Pt2CuAl4 in #139, on the lattice of Co2CuAl4; PBEsol; bulk modulus B: 211 GPa
CrAl2 in #191; OFR2; DOS within ~0.2 eV of EF: 0.662 states/eV per atom
ZnAl2GeN4 in #121; DD-r²SCANH; theoretical energy band gap: 4.80 eV
TmCsTe2 in #166, on the lattice of TmTlTe2; HSE06; maximum spin magnetic moment on a single atom: 1.983 μB